Formula; Symmetry; System; Functional; Remark; Workfunction [eV]; experiment
orthorhombic Nb2SnS(010); Imm2; 7.1 Å thick layer; DFT (PBE); -; 4.02; -
monoclinic HfTaSn2S8; P2/m; atomically thin sheet, 2-layer stack; rev-vdW-DF2; -; 6.07; -
Janus PtSSe; P3m1; sheet, 3 layers; PBE+D3(BJ); doubtful; 4.33; -
cubic LiSc2Pt(110); Fm-3m; 6.9 Å thick layer; DFT (LDA); -; 3.59; -
trigonal Al2Ni(11-20); P-3m1; 7.0 Å thick layer; DFT (PBE); -; 4.15; -
L21 Ru2FeSn(110); -; 6.5 Å thick layer; DFT (r2SCAN); doubtful; 4.51; -
SnGeBi4Se8; -; Pb(Bi) center (site 3 of 4) in a sheet, doped with 12.5% lead; DFT (LDA); doubtful; 5.75; -
trigonal MnFe2(0001); P-3m1; 9.5 Å thick layer; DFT (PBEsol); doubtful; 4.18; -
RhCo; -; (100) film, about 8 Å thick ({0001} on the underlying hexagonal axes); DFT (PBEsol); -; 5.19; -
monoclinic ordered Zr0.5Ti0.5Si(010); P21/m; 3.7 Å thick layer; DFT (PBEsol); -; 4.06; -
hexagonal ScBC(11-20); P63/mmc; 4.4 Å thick layer; DFT (r2SCAN); -; 3.31; -
tetragonal PtPdSi(100); I-4m2; 6.1 Å thick layer; DFT (PBE); -; 4.88; -
tetragonal NbGa3(100); I4/mmm; 5.7 Å thick layer; DFT (PBE); -; 4.19; -
monoclinic Ni3Al4(110); C2/m; 3.6 Å thick layer; DFT (PBE); -; 4.42; -
B20 CoSi(001); -; 8.9 Å thick layer; RPBE; -; 4.38; CoSi (P213): work function 4.87 eV (polycrystal)
NiSi; -; film, in (100) orientation,, thickness ~8 Å, Al replacing the outermost Si atoms; DFT (LDA); -; 4.33; -